According to LDA, antipolar Pbca-Hf0.5Zr0.5O2 with 6.25% of the host cations replaced by aluminum and 6.25% by tantalum (in-plane lattice fixed to the polar phase's (001) plane at +2% biaxial strain, most stable orientation of this phase, one Hf14Zr14Al2Ta2O64 special quasirandom structure) (remark: not checked against measurements) has a shortest edge of the pseudocubic cell of 4.850 Å, a middle edge of the pseudocubic cell of 5.058 Å and a longest edge of the pseudocubic cell of 5.297 Å.

At the HSE level, a defect pair of La substituting for Al and Mg substituting for Al (La_Al–Mg_Al) in sapphire (Al2O3) (charge 0, spin 1/2, about C1 symmetry, nucleus: O with 4 Al at 1.85 to 1.98 Å, 2.58 Å from the atom with the most spin) shows a net p spin on the atom (in its PAW sphere) of 0.018 electrons.

At the DD-RSH-CAM level, Ti at an interstitial site (Ti_i) in AlGaSb2 [P-4m2, No. 115] (ordered alloy) (remark: a lower state may be missing; a further charge may be stable; this method missed its lab check) shows a highest stable charge of 2 e and a lowest stable charge of 0.00 e.

At the DD-r2SCAN level, As substituting for Zn (As_Zn) in wurtzite ZnO [P63mc, No. 186] (overall spin moment 1 μB when the defect charge is +2, 0 μB when it is +1) (remark: one charge is never the lowest (negative U); one vibration describes it poorly; such barriers missed their lab check, and real ones can be far lower) shows a classical capture barrier from the configuration-coordinate curves (electron capture at charge +2) of 0.09 eV, a Marcus capture barrier (electron capture at charge +2) of 0.02 eV and a Marcus capture barrier (hole capture at charge +1) of 0.00 eV.